Calculated properties

According to DFT-r2SCAN, Ce3Nd4PmN8 [R-3m, no. 166] has a mean Bader charge (Ce) of 1.85 e, a mean Bader charge (Nd) of 1.77 e, a mean Bader charge (Pm) of 1.80 e and a mean Bader charge (N) of -1.80 e.
According to DFT-r2SCAN, HfCo6Ga6 [Immm, no. 71] has a mean Bader charge (Hf) of 1.63 e, a mean Bader charge (Co) of -0.22 e and a mean Bader charge (Ga) of -0.05 e.
According to DFT-r2SCAN, Sr2Pd4Ga3Al [P-4m2, no. 115] has a mean Bader charge (Sr) of 1.41 e, a mean Bader charge (Pd) of -1.18 e, a mean Bader charge (Ga) of 0.18 e and a mean Bader charge (Al) of 1.34 e.
At the r²SCAN+U level, Ba2AlV2F11 [P32] shows a mean Bader charge (Ba) of 1.76 e, a mean Bader charge (Al) of 2.63 e, a mean Bader charge (V) of 1.61 e and a mean Bader charge (F) of -0.85 e.
At the DFT-r2SCAN level, Hf2ZrRh4Si4 [Immm, no. 71] shows a mean Bader charge (Hf) of 1.71 e, a mean Bader charge (Zr) of 1.67 e, a mean Bader charge (Rh) of -1.12 e and a mean Bader charge (Si) of -0.15 e.
At the DFT-r2SCAN level, La2Cu2Zn [Cmmm, no. 65] shows a mean Bader charge (La) of 1.27 e, a mean Bader charge (Cu) of -0.79 e and a mean Bader charge (Zn) of -0.96 e.
According to DFT-r2SCAN, Sc2FeSn2 [C2/m, no. 12] has a mean Bader charge (Sc) of 1.47 e, a mean Bader charge (Fe) of -0.41 e and a mean Bader charge (Sn) of -1.27 e.
According to DFT-r2SCAN, LaPt3In3 [P63/m, no. 176] has a mean Bader charge (La) of 1.73 e, a mean Bader charge (Pt) of -1.14 e and a mean Bader charge (In) of 0.57 e.
According to r²SCAN+U, Ca2FeTa2O8 [C2/c, no. 15] has a mean Bader charge (Ca) of 1.58 e, a mean Bader charge (Fe) of 1.52 e, a mean Bader charge (Ta) of 2.96 e and a mean Bader charge (O) of -1.32 e.
At the DFT-r2SCAN level, Cs2Rb3ReO6 [C2/m, no. 12] shows a mean Bader charge (Cs) of 0.83 e, a mean Bader charge (Rb) of 0.84 e, a mean Bader charge (Re) of 3.07 e and a mean Bader charge (O) of -1.21 e.
According to DFT-r2SCAN, Sr2MgIr2 [Immm, no. 71] has a mean Bader charge (Sr) of 1.28 e, a mean Bader charge (Mg) of 1.36 e and a mean Bader charge (Ir) of -1.96 e.
According to DFT-r2SCAN, MgTa2N4 [Cmcm, no. 63] has a mean Bader charge (Mg) of 1.75 e, a mean Bader charge (Ta) of 2.60 e and a mean Bader charge (N) of -1.74 e.